Computed values

CaCu2ZrS4 (space group No. 7), (100) biaxial strain, ε∥ = +3.6%, ε⊥ = 0 / PBEsol / strain energy: 25.35 meV per atom / mean in-plane stress (negative in compression): 5.974 GPa
MgZnO2 (space group No. 166), biaxially strained by +1.5% in the (0001) plane / PET-OMat-S (machine-learned potential) / strain energy: 4.540 meV per atom / mean in-plane stress (negative in compression): 4.804 GPa